With r²SCAN+rVV10, we obtain for an inhibitor layer of 1,2-ethanedithiol (bound by ethanedithiol → C2H5S2* + ½ H2) on clean W(110) (in-plane cell area 1.48 nm², areal density of 0.7 molecules/nm²) a mean sulfur-tungsten bond length to the surface of 2.46 Å, a mean charge of a molecule's largest adsorbed fragment from Bader analysis of -0.86 e and an inhibitor-induced change in the dipole moment of the cell, relative to the uninhibited surface, positive if its positive end points away from the surface of 0.81 e Å.